Simulation summary

We ran DFT (PBEsol) on the (001) surface plane of PdSn4 (Ccce, No. 68) (6.4 Å film) and found that its mean distance to the nearest neighbour is 2.638 Å, its distance between the film's outermost nuclei is 4.923 Å and its shortest distance between two atoms is 2.614 Å.
When a two-dimensional crystal of TaMoS4 is calculated with DFT-LDA, the density of states within about 0.4 eV of the Fermi level is 0.489 states/eV per atom.
We ran DFT (PBEsol) on the (10-10) surface plane of MgAl (R-3m, No. 166) (8.8 Å film) and found that its work function is 3.83 eV.
We ran DFT-LDA on Cd substituting for Li in KLiSe (P4/nmm) (1 in 16) and found that its calculated widest gap near the Fermi level is 2.062 eV and its calculated gap between filled and empty levels is 0.000 eV.